Simulation summary

According to DFT (r2SCAN), an O vacancy with added 2 Cl near the interface of amorphous SiO2 on amorphous InGaZnO4 (1.3 Å into the amorphous InGaZnO4 from interface 1) (remark: one site in one model; its depth differs with its charge; not checked against measurements) has a binding energy of 2 Cl relative to free atoms (positive = bound), in charge state +1 before and after of 3.84 eV and a binding energy of 2 Cl relative to free atoms (positive = bound), in charge state 0 before and after of 4.75 eV.